r2SCAN predicts that A15 Mo<sub>3</sub>Ge (211) (Pm-3n) has a work function of 4.24 eV.
r2SCAN gives Hf<sub>4</sub>As<sub>8</sub>O<sub>27</sub> (P1) a depth of the self-trapped electron's level of 2.78 eV, an electron self-trapping energy of 1.40 eV and a self-trapping energy of an electron on a metal or metalloid of 1.40 eV.
r2SCAN gives NaLi4H5 (R-3m) a binding energy of a hydrogen-like donor of 67.58 meV, an orbital radius of a hydrogen-like donor of 8.1 Å and a static permittivity that screens a point charge of 12.6.
r2SCAN gives Zr<sub>10</sub>Te<sub>11</sub> (R3m) (non-spin-polarized) a computed band gap of 0.00 eV.
r2SCAN gives LaRuOsSi<sub>2</sub> (Cmme) a mean energy of a set of vacancies of 2.98 eV.
r2SCAN predicts that PrNdF6 (Pmc21) has a shear modulus of 51 GPa and a Young's modulus of 134 GPa.
r2SCAN+U+rVV10 gives TiSnF<sub>8</sub> (P2<sub>1</sub>) a density of 3.50 g/cm³ and an energy above competing phases of 44 meV/atom.
r2SCAN+rVV10 predicts that NaBa<sub>2</sub>La<sub>4</sub>Ni<sub>2</sub>Zn<sub>16</sub>Si<sub>2</sub> (I4/mmm) has a density of 6.02 g/cm³, an energy above competing phases of 14 meV/atom, a cohesive energy of 2.94 eV/atom and a states at Fermi level of 0.59 per eV per atom.
r2SCAN+rVV10 predicts that FeZr<sub>6</sub>Br<sub>12</sub> (R-3) (remark: the magnetic order is undecided) has a largest atomic moment of 0.77 μB, a magnetisation of 0.04 T, a size of the spin polarisation at Fermi level of 73 % and a lead of parallel spins over the best other order of 3 meV per magnetic atom.
r2SCAN predicts that Ir<sub>31</sub>Cu (Pm-3m) (non-spin-polarized) has a volume of 14.1 Å³/atom.
r2SCAN+rVV10 gives CdSnSbP (Cc) a formation energy of -0.09 eV/atom.
the study of a defect (r2SCAN, against HSE06's band edges) gives a H interstitial in PbMg<sub>15</sub>Te<sub>16</sub> (I-43m) a defect's formation energy in mid-gap, under the growth that favours it of 1.40 eV.
r2SCAN predicts that fergusonite LaNbO4 (C2/c) has a mean surface energy of the equilibrium shape of 0.94 J/m², a share of the equilibrium shape on its main form of face of 28 %, a flatness of the equilibrium shape of 1.39, an elongation of the equilibrium shape of 1.09, a sphericity of the equilibrium shape of 0.91 and a formation energy of a 5 nm particle of -3.317 eV per atom.
r2SCAN+rVV10 predicts that Y<sub>4</sub>Mg<sub>4</sub>ON<sub>2</sub>Se<sub>5</sub>BrF (20-3) (P-1) has a surface energy of 0.75 J/m2.
r2SCAN gives Ir<sub>5</sub>Sn<sub>7</sub> (I4mm) a bulk modulus of 156 GPa.
r2SCAN-L gives Ru<sub>2</sub>TiSb (I4/mmm) a formation energy of -0.42 eV/atom.